DFT results

## Ni4B3 (C2/c), -1% biaxial strain parallel to (100)
PBE results
density of electronic states g(E) within roughly 0.4 eV on either side of the Fermi level: 0.449 states/eV per atom
elastic strain energy: 1.906 meV/atom
average in-plane stress (σxx + σyy)/2 (tensile > 0): -3.540 GPa

## ordered Co2Ge0.25Si0.75 (Pm)
r²SCAN results
density of electronic states g(E) within roughly 0.4 eV on either side of the Fermi level: 0.630 states/eV per atom
spin polarization around the Fermi energy: -35.52 %
largest single-site spin moment (m_max): 1.114 μ_B

## Sn2W2S7Se (P3m1)
LDA results
density of electronic states g(E) within roughly 0.4 eV on either side of the Fermi level: 0.190 states/eV per atom

## γ-Ta5Si3
optB86b-vdW results
remark: doubtful: the average over energy may be far from the value at the Fermi level itself, and can even change the other way
density of electronic states g(E) within roughly 0.4 eV on either side of the Fermi level: 0.621 states/eV per atom

## NbSSe (P-6m2), -1.5% uniaxial strain parallel to [0001]
LDA results
remark: doubtful
density of electronic states g(E) within roughly 0.4 eV on either side of the Fermi level: 0.700 states/eV per atom

## FePt3Ni2 (P2/m), +1.6% (001) biaxial strain, out-of-plane dimension fixed
PBEsol results
density of electronic states g(E) within roughly 0.4 eV on either side of the Fermi level: 1.244 states/eV per atom
spin polarization around the Fermi energy: -35.63 %
largest single-site spin moment (m_max): 2.974 μ_B
elastic strain energy: 10.97 meV/atom
average in-plane stress (σxx + σyy)/2 (tensile > 0): 8.331 GPa

## NbW2MoSe8 (Pmm2), -1.5% uniaxial strain parallel to [001]
GFN1-xTB (tight binding) results
density of electronic states g(E) within roughly 0.4 eV on either side of the Fermi level: 0.304 states/eV per atom
elastic strain energy: 1.855 meV/atom
σ (uniaxial, tension positive): -2.167 GPa

## SnMo3Se2Te6 (Cm)
r2SCAN+rVV10 results
density of electronic states g(E) within roughly 0.4 eV on either side of the Fermi level: 0.304 states/eV per atom

## Hf5N5O2 (C2/m)
optB88-vdW results
density of electronic states g(E) within roughly 0.4 eV on either side of the Fermi level: 0.112 states/eV per atom

## K3TaBi2O9 (P4/mmm), on the lattice of K3TaNb2O9
PBE results
remark: doubtful
density of electronic states g(E) within roughly 0.4 eV on either side of the Fermi level: 0.111 states/eV per atom

## Mo3ReS8 (Imm2), +1.2% uniaxial strain parallel to [100]
PBE+D3(BJ) results
density of electronic states g(E) within roughly 0.4 eV on either side of the Fermi level: 0.253 states/eV per atom
elastic strain energy: 1.215 meV/atom
σ (uniaxial, tension positive): 1.910 GPa

## W3VS5Se3 (P3m1)
optB86b-vdW results
density of electronic states g(E) within roughly 0.4 eV on either side of the Fermi level: 0.170 states/eV per atom
spin polarization around the Fermi energy: -16.66 %
largest single-site spin moment (m_max): 0.685 μ_B

## BiInH6 (I4/mmm)
PBEsol results
density of electronic states g(E) within roughly 0.4 eV on either side of the Fermi level: 0.109 states/eV per atom

## NbRu2IrO8 (Imm2), pressurized to 10 GPa
r²SCAN results
density of electronic states g(E) within roughly 0.4 eV on either side of the Fermi level: 0.439 states/eV per atom

## Ru3PtNi3Ge4 (P3m1)
RPBE results
density of electronic states g(E) within roughly 0.4 eV on either side of the Fermi level: 0.716 states/eV per atom

## CrFePt2 (Pmmm)
PBE results
density of electronic states g(E) within roughly 0.4 eV on either side of the Fermi level: 0.883 states/eV per atom
largest single-site spin moment (m_max): 2.990 μ_B